Simulation summary

AlN(0001) with 0.75 F per top-layer Al atom, surface Al atom (bonded to 3 N; 2.1 Å below the adsorbate-free surface's top heavy atom) beside intact adsorbed GaMe3, adsorbate coverage of 1.00 per nm² by r²SCAN+rVV10 (remark: the slab has an unscreened polarization field; at best metastable, as a reacted form is lower; a bond of the surface opens) => shortest bond length Al-N 1.82 Å, longest bond length Al-N 1.83 Å